First-principles data

V_O–S complex near the a-SiO2/a-InGaZnO4 interface, model 2, a-InGaZnO4 side of interface 1, d = 2.3 Å by DFT-HSE06 (remark: one site in one model; shallow levels aren't counted; includes a wider rearrangement of the stack) => equilibrium charge state for E_F = E_VBM of a-InGaZnO4 2 e, equilibrium charge state at E_F = E_C in a-InGaZnO4 0.00 e
Fe substituting for Ga near the a-Al2O3/a-InGaZnO4 interface, a-InGaZnO4 side of interface 1, d = 2.3 Å by DFT-r2SCAN (remark: one site in one model; shallow levels aren't counted) => equilibrium charge state for E_F = E_VBM of a-InGaZnO4 2 e, equilibrium charge state at E_F = E_C in a-InGaZnO4 0.00 e